{"formula": "MFM capacitor at V = 0 (film: Pca21 HfO₂ (111), both electrodes: Ru (0001))", "case": "6 cation planes thick, hcp Ru strained to fit the film, abrupt single-domain model, polarization counted from cubic fluorite, with 1/2 O removed and 1/2 F added for each outermost cation at its top interface, polarized toward the top interface, at the interface that the polarization points away from", "xc": "r2SCAN+rVV10", "remark": "not checked against measurements", "out-of-plane separation Δz between the film's outermost cations and the electrode's terminating plane [Å]": 2.90, "rumpling of the electrode's first atomic plane [Å]": 0.14, "Q_Bader/A of the electrode's nearer half [e/nm²]": 1.27, "average atoms-in-molecules (AIM) charge q(O) of the film's outermost oxygen [e]": -1.24, "maximum protrusion of film oxygen beyond the film's outermost cations [Å]": 0.98}
{"formula": "ferroelectric orthorhombic (Pca2_1) ZrO₂(111) sandwiched between short-circuited Pd(111) electrodes", "case": "6 cation planes thick, fcc Pd strained to fit the film, abrupt single-domain model, polarization counted from cubic fluorite, at the interface that the polarization points toward", "xc": "r2SCAN+rVV10", "remark": "not checked against measurements", "out-of-plane separation Δz between the film's outermost cations and the electrode's terminating plane [Å]": 2.73, "rumpling of the electrode's first atomic plane [Å]": 0.25, "Q_Bader/A of the electrode's nearer half [e/nm²]": -1.16, "average atoms-in-molecules (AIM) charge q(O) of the film's outermost oxygen [e]": -1.25, "maximum protrusion of film oxygen beyond the film's outermost cations [Å]": 0.81}
{"formula": "a shorted capacitor of polar (Pca21) HfO2 (001) between Ti-ended TiN(111) electrodes", "case": "8 cation planes thick, rock-salt TiN strained to fit the film, abrupt single-domain model, polarization counted from cubic fluorite, with 1/2 O removed and 1/2 F added for each outermost cation at its top interface, polarized toward the top interface, at the interface that the polarization points toward", "xc": "r2SCAN+rVV10", "remark": "not checked against measurements", "out-of-plane separation Δz between the film's outermost cations and the electrode's terminating plane [Å]": 2.60, "rumpling of the electrode's first atomic plane [Å]": 0.16, "Q_Bader/A of the electrode's nearer half [e/nm²]": 4.05, "average atoms-in-molecules (AIM) charge q(F) of the film's outermost fluorine [e]": -0.82, "average atoms-in-molecules (AIM) charge q(O) of the film's outermost oxygen [e]": -1.42, "maximum protrusion of film fluorine beyond the film's outermost cations [Å]": 0.52}
{"formula": "a shorted capacitor of polar (Pca21) ZrO2 (001) between Mo(110) electrodes", "case": "8 cation planes thick, bcc Mo strained to fit the film, abrupt single-domain model, polarization counted from cubic fluorite, with 1/2 O added and 1/2 H added for each outermost cation at its top interface, polarized away from the top interface, at the interface that the polarization points away from", "xc": "r2SCAN+rVV10", "remark": "not checked against measurements", "out-of-plane separation Δz between the film's outermost cations and the electrode's terminating plane [Å]": 3.08, "rumpling of the electrode's first atomic plane [Å]": 0.42, "Q_Bader/A of the electrode's nearer half [e/nm²]": 7.84, "average atoms-in-molecules (AIM) charge q(H) of the film's outermost hydrogen [e]": -0.45, "average atoms-in-molecules (AIM) charge q(O) of the film's outermost oxygen [e]": -1.22, "maximum protrusion of film hydrogen beyond the film's outermost cations [Å]": 2.41}
{"formula": "capacitor at V = 0 (film: wurtzite Al₀.₆₇Sc₀.₃₃N (0001), both electrodes: TiN (111) with Ti termination)", "case": "8 cation planes thick, ordered alloy with zigzag chains of the rarer cation, rock-salt TiN strained to fit the film, abrupt single-domain model, with 1/3 H added for each outermost cation at its top interface, polarized away from the top interface, at the interface that the polarization points toward", "xc": "r2SCAN+rVV10", "remark": "not checked against measurements; the electrode is strained by up to 5.6%", "out-of-plane separation Δz between the film's outermost cations and the electrode's terminating plane [Å]": 2.61, "rumpling of the electrode's first atomic plane [Å]": 0.21, "Q_Bader/A of the electrode's nearer half [e/nm²]": -0.05, "average atoms-in-molecules (AIM) charge q(N) of the film's outermost nitrogen [e]": -2.23, "maximum protrusion of film nitrogen beyond the film's outermost cations [Å]": -0.52}
{"formula": "shorted metal-ferroelectric-metal structure of Pca2_1 Hf₀.₅Zr₀.₅O₂(001) with O-terminated RuO₂(100) as top and bottom electrodes", "case": "8 cation planes thick, ordered alloy, rutile RuO2 strained to fit the film, abrupt single-domain model, polarization counted from cubic fluorite, with 1/2 O added for each outermost cation at its top interface, polarized away from the top interface, at the interface that the polarization points away from", "xc": "r2SCAN+rVV10", "remark": "not checked against measurements; the film became distorted at an interface; the film reconstructed here", "out-of-plane separation Δz between the film's outermost cations and the electrode's terminating plane [Å]": 2.03, "rumpling of the electrode's first atomic plane [Å]": 0.64, "Q_Bader/A of the electrode's nearer half [e/nm²]": 0.98, "average atoms-in-molecules (AIM) charge q(O) of the film's outermost oxygen [e]": -0.91, "maximum protrusion of film oxygen beyond the film's outermost cations [Å]": 1.51}
{"formula": "a shorted capacitor of polar (Pca21) Hf0.5Zr0.5O2 (111) between Ru(0001) electrodes", "case": "6 cation planes thick, ordered alloy, hcp Ru strained to fit the film, single domain, polarization counted from cubic fluorite, with Ga in place of all the outermost cations and 1/2 O removed for each outermost cation at its top interface, polarized toward the top interface, at the interface that the polarization points away from", "xc": "r2SCAN+rVV10", "remark": "not checked against measurements; an interface reacted", "out-of-plane separation Δz between the film's outermost cations and the electrode's terminating plane [Å]": 2.91, "rumpling of the electrode's first atomic plane [Å]": 0.17, "Q_Bader/A of the electrode's nearer half [e/nm²]": 1.51, "average atoms-in-molecules (AIM) charge q(O) of the film's outermost oxygen [e]": -1.24, "maximum protrusion of film oxygen beyond the film's outermost cations [Å]": 1.00}
{"formula": "ferroelectric orthorhombic (Pca2_1) Hf₀.₅Zr₀.₅O₂(111) sandwiched between short-circuited Pt(111) electrodes", "case": "6 cation planes thick, ordered alloy, fcc Pt strained to fit the film, abrupt single-domain model, polarization counted from cubic fluorite, with 1/2 O added for each outermost cation at its top interface, polarized toward the top interface, at the interface that the polarization points toward", "xc": "r2SCAN+rVV10", "remark": "not checked against measurements; an electrode reconstructed; the film became distorted at an interface; the film reconstructed here", "out-of-plane separation Δz between the film's outermost cations and the electrode's terminating plane [Å]": 3.09, "rumpling of the electrode's first atomic plane [Å]": 0.19, "Q_Bader/A of the electrode's nearer half [e/nm²]": 1.78, "average atoms-in-molecules (AIM) charge q(O) of the film's outermost oxygen [e]": -1.18, "maximum protrusion of film oxygen beyond the film's outermost cations [Å]": 1.23}
{"formula": "short-circuited Pt(001)/BaTiO₃(001)/Pt(001) capacitor with a tetragonal P4mm film", "case": "17 cation planes thick, ending in TiO2, fcc Pt strained to fit the film, abrupt single-domain model, with Nb in place of all the outermost cations at its top interface, polarized toward the top interface, at the interface that the polarization points toward", "xc": "r2SCAN+rVV10", "remark": "not checked against measurements", "out-of-plane separation Δz between the film's outermost cations and the electrode's terminating plane [Å]": 2.49, "rumpling of the electrode's first atomic plane [Å]": 0.15, "Q_Bader/A of the electrode's nearer half [e/nm²]": -2.65, "average atoms-in-molecules (AIM) charge q(O) of the film's outermost oxygen [e]": -1.23, "maximum protrusion of film oxygen beyond the film's outermost cations [Å]": -0.37}
{"formula": "(0001)-oriented wurtzite Al₀.₆₇Sc₀.₃₃N sandwiched between bottom W(110) and top Al(111) in short circuit", "case": "8 cation planes thick, ordered alloy with zigzag chains of the rarer cation, bcc W and fcc Al strained to fit the film, abrupt single-domain model, polarized away from the top interface, at the interface that the polarization points toward", "xc": "r2SCAN+rVV10", "remark": "not checked against measurements; an electrode reconstructed", "out-of-plane separation Δz between the film's outermost cations and the electrode's terminating plane [Å]": 2.60, "rumpling of the electrode's first atomic plane [Å]": 0.35, "Q_Bader/A of the electrode's nearer half [e/nm²]": -3.85, "average atoms-in-molecules (AIM) charge q(N) of the film's outermost nitrogen [e]": -2.21, "maximum protrusion of film nitrogen beyond the film's outermost cations [Å]": -0.35}
{"formula": "a shorted capacitor of tetragonal (P4mm) PbZr0.5Ti0.5O3 (001) between Pd(001) electrodes", "case": "16 cation planes thick, ending in (Zr,Ti)O2 below and PbO above, ordered alloy, fcc Pd strained to fit the film, single domain, polarized toward the top interface, at the interface that the polarization points toward", "xc": "r2SCAN+rVV10", "remark": "not checked against measurements", "out-of-plane separation Δz between the film's outermost cations and the electrode's terminating plane [Å]": 2.10, "rumpling of the electrode's first atomic plane [Å]": 0.00, "Q_Bader/A of the electrode's nearer half [e/nm²]": -1.52, "average atoms-in-molecules (AIM) charge q(O) of the film's outermost oxygen [e]": -1.17, "maximum protrusion of film oxygen beyond the film's outermost cations [Å]": -0.46}
{"formula": "a shorted capacitor of wurtzite Zn0.67Mg0.33O (0001) between Re(0001) electrodes", "case": "8 cation planes thick, ordered alloy with zigzag chains of the rarer cation, hcp Re strained to fit the film, single domain, at the interface that the polarization points toward", "xc": "r2SCAN+rVV10", "remark": "not checked against measurements; an interface reacted", "out-of-plane separation Δz between the film's outermost cations and the electrode's terminating plane [Å]": 2.54, "rumpling of the electrode's first atomic plane [Å]": 0.10, "Q_Bader/A of the electrode's nearer half [e/nm²]": -1.42, "average atoms-in-molecules (AIM) charge q(O) of the film's outermost oxygen [e]": -1.40, "maximum protrusion of film oxygen beyond the film's outermost cations [Å]": -0.67}